Computed values

We ran r2SCAN on wadeite-type Rb₂SnSi₃O₉ (calculated at 300 K) and found that its median mean free path of heat-carrying phonons is 28 nm, its median group velocity of heat-carrying phonons is 3.0 km/s and its median lifetime of heat-carrying phonons is 7.9 ps.
When tetragonal KInTe₂ in No. 140 (calculated at 300 K) is calculated with r²SCAN+rVV10, the median mean free path of heat-carrying phonons is 22 nm, the median group velocity of heat-carrying phonons is 1.5 km/s and the median lifetime of heat-carrying phonons is 13 ps.